Calculations on an unsupported (011) nanosheet comprising 16 cationic layers of orthorhombic Pca21-HfO2 (polar axis ∥ c, adsorbate-free, P+ and P− faces refer to the as-cut slab) with r²SCAN+rVV10 (remark: not checked against measurements; the film left that phase as it relaxed, and what it became depends on the search; the phase may yet survive in DFT; a lower form may have been missed) yield a mean bond length in cation plane 7 from the P+ surface of 2.114 Å, a mean bond length in cation plane 8 from the P+ surface of 2.115 Å, a mean bond length in cation plane 9 from the P+ surface of 2.115 Å, a mean bond length in cation plane 10 from the P+ surface of 2.114 Å, a mean bond length in cation plane 11 from the P+ surface of 2.116 Å and a mean bond length in cation plane 12 from the P+ surface of 2.113 Å.
With r²SCAN+rVV10, we obtain for an unsupported (011) nanosheet comprising 7 cationic layers of orthorhombic Pca21-Hf0.5Zr0.5O2 (polar c axis, layer-by-layer Hf/Zr ordering, no adsorbates) (remark: not checked against measurements; it may have no barrier to the lower form; only metastable) a mean bond length in cation plane 7 from the P+ surface of 2.083 Å.
With r²SCAN+rVV10, we obtain for an unsupported (101) nanosheet comprising 8 cationic layers of orthorhombic Pca21-ZrO2 (bulk polarization along c, 1×2 supercell, OH⁻ on the positive termination and H⁺ on the negative one, each at a coverage of 1 per 74 Å² cell) (remark: not checked against measurements) a mean bond length in cation plane 7 from the P+ surface of 2.129 Å and a mean bond length in cation plane 8 from the P+ surface of 2.078 Å.